Q: What does DFT-PBEsol give for Pb2MgS3 in P-3m1, #164?
A: The elastic stiffness constant C13 is 49.47 GPa, the elastic stiffness constant C33 is 104.5 GPa, the elastic stiffness constant C44 is 45.64 GPa, the ν_H is 0.285, the longitudinal sound velocity v_l (polycrystalline) is 4.100 km s⁻¹ and the v_t (polycrystal) is 2.248 km s⁻¹.

Task: estimate the DFT-r2SCAN result for B2 TiRu.
Answer: a 3.066 Å, crystal density 8.577 g cm⁻³ and mean NN distance 2.656 Å
In experiments on it, a = 3.067 Å (B2).

Task: estimate the DFT-HSE06 result for Cs2SrCl4 in I4/mmm, #139.
Answer: calculated bandgap 6.11 eV

Task: estimate the PET-OMat-S (machine-learned potential) result for In6P2AsSb3 in P3m1.
Answer: elastic stiffness constant C44 18.98 GPa, ν_H 0.290, Vickers hardness predicted by an empirical model 3.128 GPa, longitudinal sound velocity v_l (polycrystalline) 3.681 km s⁻¹, v_t (polycrystal) 2.002 km s⁻¹ and θ_D from elastic constants 209.7 K